Calculations on tetragonal indium antimonate in P-4m2, no. 115 (external pressure of 2 GPa) with DFT (PBE) (remark: doubtful) yield a D(E) averaged from about 0.2 eV below to about 0.2 eV above E_F of 0.023 states/eV per atom.

With DFT (PBE), we obtain for tetragonal HgPbSe2 in P4/mmm, no. 123 (external pressure of 1.5 GPa) a D(E) averaged from about 0.2 eV below to about 0.2 eV above E_F of 0.277 states/eV per atom and a ⟨v_F⟩ of 6.177 10⁵ m/s.

Calculations on orthorhombic AgNiCo2 in Pmm2, no. 25 with DFT (PBE) yield a D(E) averaged from about 0.2 eV below to about 0.2 eV above E_F of 1.122 states/eV per atom, a ⟨v_F⟩ of 2.456 10⁵ m/s, a spin polarization around the Fermi energy of -69.43 % and a max. atomic spin moment m_s of 1.761 μ_B.

Calculations on Heusler TaRu2Al in Fm-3m (at 15 GPa) with WC yield a D(E) averaged from about 0.2 eV below to about 0.2 eV above E_F of 0.040 states/eV per atom.

Calculations on GaGe3 in Fm-3m with DFT (PBE) (remark: doubtful) yield a D(E) averaged from about 0.2 eV below to about 0.2 eV above E_F of 0.581 states/eV per atom and a ⟨v_F⟩ of 9.584 10⁵ m/s.

Calculations on hexagonal AlAg in P-6m2, no. 187 (-1.6% biaxial strain parallel to (0001)) with revPBE+D3(BJ)+SOC yield a D(E) averaged from about 0.2 eV below to about 0.2 eV above E_F of 0.219 states/eV per atom and a ⟨v_F⟩ of 9.883 10⁵ m/s.

With DFT (PBEsol), we obtain for D022-Ga3Ti (-0.8% biaxial strain parallel to (100)) a D(E) averaged from about 0.2 eV below to about 0.2 eV above E_F of 0.357 states/eV per atom, a ⟨v_F⟩ of 5.490 10⁵ m/s and an E_strained − E_unstrained of 1.712 meV/atom.

With DFT (PBE), we obtain for orthorhombic NiNbSi4 in F222, no. 22 (external pressure of 2 GPa) a D(E) averaged from about 0.2 eV below to about 0.2 eV above E_F of 0.696 states/eV per atom.